Crystal & Symmetry & Theory & Result \\
\hline
K2HgGeO4 & I-4 & r²SCAN shifted to the HSE06 gap & ordinary index no at 589 nm (E ⊥ c) 1.91; refractive index at 589 nm for light polarized along c 1.84 \\
WMoSe₃S & P3m1 & r²SCAN shifted to the HSE06 gap+SOC & ordinary index no at 589 nm (E ⊥ c) 4.82; refractive index at 589 nm for light polarized along c 3.32 \\
Y3AlO6 & Cmc21 & r²SCAN shifted to the HSE06 gap & refractive index at 589 nm for light polarized along a 1.90; refractive index nb at 589 nm 1.89; refractive index at 589 nm for light polarized along c 1.90 \\
Sr₂ZnSbP & P2₁/m & r²SCAN+rVV10 shifted to the HSE06 gap & refractive index at 589 nm at 3° to the c axis 3.38; 589 nm index of refraction with vibration direction approximately normal to (100) 4.11; refractive index nb at 589 nm 4.57 \\